Simulation summary

Calculations on the (100) surface of YIr2GaSi [P4/nmm] (10.2 Å film) with DFT (PBEsol) yield a calculated bandgap energy of 0.00 eV.

Calculations on CaF2-type NiSi2 (311) (4.9 Å thick layer) with HSE06 hybrid DFT yield a calculated bandgap energy of 0.00 eV.

Calculations on the (001) surface of Ti3Ta2C4 [C2/m] (19.6 Å film) with HSE06 hybrid DFT yield a calculated bandgap energy of 0.00 eV.

Calculations on trigonal BaCaCu2Si2 (11-20) [#164] (6.1 Å thick layer) with HSE06 hybrid DFT yield a calculated bandgap energy of 0.00 eV.

With r2SCAN meta-GGA, we obtain for hexagonal Zr3FeAl3Si2 (10-10) [#189] (22.8 Å thick layer) a calculated bandgap energy of 0.00 eV.

Calculations on cubic RuCuZn2 (110) [#225] (8.3 Å thick layer) with DFT (PBEsol) yield a calculated bandgap energy of 0.00 eV.

Calculations on tetragonal Ag3CuAl3 [#107] with HSE06 hybrid DFT yield a calculated bandgap energy of 0.00 eV.

With HSE06 hybrid DFT, we obtain for orthorhombic Ag4Cd2SnPbTe8 [#38] a calculated bandgap energy of 0.00 eV.

With HISS, we obtain for the (010) surface of TiCoNi2Al2 [Cmmm] (12.4 Å film) a calculated bandgap energy of 0.00 eV.

Calculations on tetragonal Ir5Rh4Co [#123] with DFT (PBEsol) yield a calculated bandgap energy of 0.00 eV.

With BEEF-vdW, we obtain for monoclinic WPt2Ni2 (110) [#12] (9.5 Å thick layer) a calculated bandgap energy of 0.00 eV.

Calculations on a thin (001)-oriented layer of ScAs (around 14 angstroms thick, outermost scandium swapped out for yttrium) with N12-SX yield a calculated bandgap energy of 0.00 eV.

Calculations on the (001) surface of BaCa2Sn [Cmcm] (13.5 Å film) with HSE06 hybrid DFT yield a calculated bandgap energy of 0.00 eV.

Calculations on tetragonal Rb2MgCl2Br2 (001) [#139] (8.4 Å thick layer) with DFT (PBEsol) yield a calculated bandgap energy of 4.55 eV.

With DFT-LDA, we obtain for monoclinic Ta5Cr [#12] a calculated bandgap energy of 0.00 eV.

With DFT (PBEsol), we obtain for orthorhombic V3PN (110) [#63] (11.7 Å thick layer) a calculated bandgap energy of 0.00 eV. Experiment gives bulk V3PN (filled Re3B type, Cmcm) a band gap of 0 eV (a metal, no gap).